{"formula": "InN(0001) with co-adsorbed H on surrounding sites", "case": "reaction OH* + H* → O* + H2(g) (elimination from an adsorbed fragment; the group's H leaves with the other site's H) at two neighbouring top atoms (In-OH and In-H), θ_H = 0.75 ML, cell area 1.30 nm²", "xc": "transition-state theory on RPBE//r²SCAN+rVV10", "remark": "not checked against measurements; the surface rearranged as it relaxed", "common logarithm of the reaction rate constant over the barrier (s⁻¹) at T = 400 °C": 3.7, "common logarithm of the reaction rate constant over the barrier (s⁻¹) at T = 550 °C": 5.3, "common logarithm of the reaction rate constant over the barrier (s⁻¹) at T = 700 °C": 6.4}
{"formula": "otherwise hydrogen-covered (11-20) face of 4H-SiC", "case": "reaction F* + H* → HF(g) (recombinative desorption) at two bonded surface atoms (Si-F and C-H), calculated in a cell of 1.07 square nanometers", "xc": "transition-state theory on rev-vdW-DF2//r²SCAN+rVV10", "remark": "r2SCAN+rVV10 missed its lab check on barriers; the products lie above the transition state", "decadic logarithm of the unimolecular rate constant in s⁻¹ for barrier crossing at 1100 °C": 0.6, "decadic logarithm of the unimolecular rate constant in s⁻¹ for barrier crossing at 1350 °C": 2.7, "decadic logarithm of the unimolecular rate constant in s⁻¹ for barrier crossing at 1600 °C": 4.2}
{"formula": "α-cristobalite SiO2(101) with 4.9 single silanols per nm²", "case": "reaction O-B(NMe2)2* + H2O → O-B(NMe2)(OH)* + HNMe2 (co-reactant's ligand exchange; following O-H* + B(NMe2)3 → O-B(NMe2)2* + HNMe2; the grafted B is bonded to one O of the surface), 1.63 nm² cell", "xc": "transition-state theory on rev-vdW-DF2//r²SCAN+rVV10", "remark": "r2SCAN+rVV10 missed its lab check on barriers; a lower path may exist", "log_10 k(300 °C) for barrier crossing by the adsorbed reactant (k in s⁻¹)": 5.6, "log_10 k(400 °C) for barrier crossing by the adsorbed reactant (k in s⁻¹)": 6.5}
{"formula": "a-Si3N4 with 4.3 NH2/nm² and 4.3 NH/nm²", "case": "etch step (*N)2SiF2 + HF(g) + HF(g) → (*N)SiF3 + *NH + HF(g) (HF breaking the Si-N back bond, with a second HF as the proton's relay; once the site has reacted with 1 HF), at the Si atom initially bonded to two F (1.59, 1.61 Å) and two N (1.73, 1.75 Å), 1.73 Å bond cleaved, 1.16 nm² surface cell", "xc": "transition-state theory on RPBE//r²SCAN+rVV10", "remark": "r2SCAN+rVV10 missed its lab check on barriers; a higher saddle may lie on the way; a proton is already shared or passed in the adsorbed state; its edge-sharing tetrahedra may be unusually reactive; one patch of a glass that a learned potential made; one site of one small amorphous model; the surface is metastable, as it has a lower form", "log10 of the forward rate constant (s⁻¹) at 25 °C, starting from the adsorbed reactant": -14.7, "log10 of the forward rate constant (s⁻¹) at 250 °C, starting from the adsorbed reactant": -3.0, "log10 of the forward rate constant (s⁻¹) at 600 °C, starting from the adsorbed reactant": 3.2}
{"formula": "α-Al2O3(0001) bearing 15.3 bridging OH per nm² (hydroxylated)", "case": "reaction O-SiH3* + H2O → O-SiH2(OH)* + H2 (co-reactant's ligand exchange; following O-H* + SiH3(NiPr2) → O-SiH3* + HNiPr2; the grafted Si is bonded to one O of the surface), calculated in a cell of 1.37 square nanometers", "xc": "transition-state theory on RPBE//r²SCAN+rVV10", "remark": "r2SCAN+rVV10 missed its lab check on barriers", "log_10 k(300 °C) for barrier crossing by the adsorbed reactant (k in s⁻¹)": -2.9}
{"formula": "otherwise clean Si(001)-2×1", "case": "reaction CH2* → CH* + H* (decomposition of an adsorbed fragment; the group's H moves to a surface Si atom that is two bonds from its site) bridging the two atoms of one dimer (Si and Si), 2.36 nm² cell", "xc": "transition-state theory on RPBE//r²SCAN+rVV10", "remark": "r2SCAN+rVV10 missed its lab check on barriers", "common logarithm of the reaction rate constant over the barrier (s⁻¹) at T = 400 °C": -1.6, "common logarithm of the reaction rate constant over the barrier (s⁻¹) at T = 600 °C": 1.8, "common logarithm of the reaction rate constant over the barrier (s⁻¹) at T = 800 °C": 3.9, "common logarithm of the reaction rate constant over the barrier (s⁻¹) at T = 1000 °C": 5.4}
{"formula": "H-passivated Ge(111)", "case": "reaction H* + H* → H2(g) (recombinative desorption) at two neighbouring top atoms (Ge-H and Sn-H), cell cross-section 1.25 nm² parallel to the surface", "xc": "transition-state theory on r²SCAN+rVV10", "remark": "this method missed its lab check on barriers", "common logarithm of the reaction rate constant over the barrier (s⁻¹) at T = 300 °C": 1.1, "common logarithm of the reaction rate constant over the barrier (s⁻¹) at T = 400 °C": 2.9, "common logarithm of the reaction rate constant over the barrier (s⁻¹) at T = 500 °C": 4.2}
{"formula": "H-terminated Ge(110) (one H per surface Ge atom)", "case": "etch step (*Ge)(*GeH)Ge(OH)2 + H2O(g) + NH3(g) → (*Ge)Ge(OH)3 + *GeH2 + NH3(g) (H2O breaking the Ge-Ge chain bond, with NH3 as the proton's relay; once the site has reacted with 1 H2O), computational cell spanning 1.36 nm² in the surface plane", "xc": "transition-state theory on RPBE//r²SCAN+rVV10", "remark": "r2SCAN+rVV10 missed its lab check on barriers", "log10 of the forward rate constant (s⁻¹) at 25 °C, starting from the adsorbed reactant": -18.3, "log10 of the forward rate constant (s⁻¹) at 250 °C, starting from the adsorbed reactant": -5.3}
{"formula": "otherwise H-covered Si(001)-2×1, with one P atom just under the site", "case": "reaction SiH2Cl2(g) → SiH2Cl* + Cl* (dissociative adsorption) at the two atoms of one dimer (bare Si and bare Si), 2.36 nm² cell", "xc": "transition-state theory on r²SCAN+rVV10", "remark": "this method missed its lab check on barriers; a lower path may exist", "base-10 logarithm of the rate constant (s⁻¹) at 1000 °C, with the adsorbed state as the initial state": 10.8}
{"formula": "dimerized Si0.5Ge0.5(100)-(2×1) with all dimer atoms singly capped by chlorine", "case": "etch step (*Si)2SiCl2 → the surface without it + SiCl2(g) (SiCl2 leaving; once the site has reacted with 1 HCl), at the Si that starts bonded to Cl at 2.06, Cl at 2.07, Si at 2.36 and Si at 2.38 Å, whose 2.36 Å bond breaks, whose 2.38 Å bond breaks, 1.22 nm² cell", "xc": "transition-state theory on RPBE//r²SCAN+rVV10", "remark": "r2SCAN+rVV10 missed its lab check on barriers; a lower path may exist; includes the strain of a crowded layer; one random arrangement of the alloy; other bonds change too", "decadic logarithm of the rate coefficient in s⁻¹ for passage over the barrier at 25 °C": -15.0, "decadic logarithm of the rate coefficient in s⁻¹ for passage over the barrier at 250 °C": -2.7, "decadic logarithm of the rate coefficient in s⁻¹ for passage over the barrier at 600 °C": 3.9}
{"formula": "non-crystalline Si2N2O with functional groups at areal densities of 1.7 nm⁻² (NH2), 3.4 nm⁻² (OH) and 3.4 nm⁻² (NH)", "case": "etch step (*NH)(*O)SiF2 + H2O(g) → (*NH)SiF2(OH) + *OH (H2O breaking the Si-O back bond; once the site has reacted with 1 HF), the Si atom with initial neighbours F 1.58 Å, F 1.60 Å, O 1.62 Å, N 1.68 Å, cleaving its 1.62 Å bond, 1.18 nm² slab cell", "xc": "transition-state theory on HSE06-D3(BJ)//r²SCAN+rVV10", "remark": "r2SCAN+rVV10 missed its lab check on barriers; a higher saddle may lie on the way; its edge-sharing tetrahedra may be unusually reactive; one patch of a glass that a learned potential made; one site of one small amorphous model; the surface is metastable, as it has a lower form", "log10 of the forward rate constant (s⁻¹) at 25 °C, starting from the adsorbed reactant": -17.9, "log10 of the forward rate constant (s⁻¹) at 250 °C, starting from the adsorbed reactant": -5.0, "log10 of the forward rate constant (s⁻¹) at 600 °C, starting from the adsorbed reactant": 1.8}
{"formula": "Ru(10-10) with 1.1 Cl per nm² on its terrace", "case": "etch step *RuO2Cl + *Cl → RuO2Cl2(g) (the Ru is an adatom, and takes Cl from the terrace), 0.92 nm² cell", "xc": "transition-state theory on RPBE//r²SCAN+rVV10", "remark": "not checked against measurements; its electronic state is in doubt; r2SCAN+rVV10's magnetism here may be an artefact; the products lie above the transition state", "log10(k [s⁻¹]) of the activated step at 25 °C": 3.8, "log10(k [s⁻¹]) of the activated step at 250 °C": 7.6, "log10(k [s⁻¹]) of the activated step at 600 °C": 9.6}
{"formula": "otherwise bare β2(2×4)-reconstructed GaAs(001) surface", "case": "reaction SiH3* → SiH2* + H* (decomposition of an adsorbed fragment; the group's H moves to a surface As atom that is three or more bonds from its site, and its Si atom bonds to a surface Ga atom that is two bonds from its site) at a threefold atom at the trench's edge and the dimer atom that it bears (Ga-SiH3 and As-H), cell cross-section 2.55 nm² parallel to the surface", "xc": "transition-state theory on RPBE//r²SCAN+rVV10", "remark": "r2SCAN+rVV10 missed its lab check on barriers", "common logarithm of the reaction rate constant over the barrier (s⁻¹) at T = 400 °C": 0.0, "common logarithm of the reaction rate constant over the barrier (s⁻¹) at T = 550 °C": 2.2, "common logarithm of the reaction rate constant over the barrier (s⁻¹) at T = 700 °C": 3.8}
{"formula": "hydroxyl-terminated hexagonal La2O3(0001) with a surface OH density of 10.0 nm⁻²", "case": "reaction O-H* + O-Zr(NMe2)3* → (O)2Zr(NMe2)2* + HNMe2 (later ligand exchange; following O-H* + Zr(NMe2)4 → O-Zr(NMe2)3* + HNMe2; the grafted Zr is bonded to one O and two OH of the surface), cell cross-section 1.20 nm² parallel to the surface", "xc": "transition-state theory on rev-vdW-DF2//r²SCAN+rVV10", "remark": "r2SCAN+rVV10 missed its lab check on barriers", "common logarithm of the reaction rate constant over the barrier (s⁻¹) at T = 100 °C": 11.1, "common logarithm of the reaction rate constant over the barrier (s⁻¹) at T = 200 °C": 11.5, "common logarithm of the reaction rate constant over the barrier (s⁻¹) at T = 300 °C": 11.7, "common logarithm of the reaction rate constant over the barrier (s⁻¹) at T = 400 °C": 11.8}
{"formula": "clean wurtzite ZnO(10-10) surface", "case": "reaction SiCl3* → SiCl2* + Cl* (further dissociation; following Si2Cl6 → SiCl3* + SiCl3*; the grafted Si is bonded to one O of the surface; SiCl3 = trichlorosilyl), cell cross-section 1.34 nm² parallel to the surface", "xc": "transition-state theory on ωB97M-V//r²SCAN+rVV10", "remark": "not checked against measurements", "common logarithm of the reaction rate constant over the barrier (s⁻¹) at T = 100 °C": 6.6, "common logarithm of the reaction rate constant over the barrier (s⁻¹) at T = 200 °C": 7.8, "common logarithm of the reaction rate constant over the barrier (s⁻¹) at T = 300 °C": 8.6, "common logarithm of the reaction rate constant over the barrier (s⁻¹) at T = 400 °C": 9.2}
{"formula": "otherwise clean InAs(110)", "case": "reaction H* + H* → H2(g) (recombinative desorption) at two bonded surface atoms (In-H and As-H), 1.57 nm² cell", "xc": "transition-state theory on RPBE//r²SCAN+rVV10", "remark": "r2SCAN+rVV10 missed its lab check on barriers", "common logarithm of the reaction rate constant over the barrier (s⁻¹) at T = 400 °C": 4.3, "common logarithm of the reaction rate constant over the barrier (s⁻¹) at T = 550 °C": 5.9, "common logarithm of the reaction rate constant over the barrier (s⁻¹) at T = 700 °C": 7.0}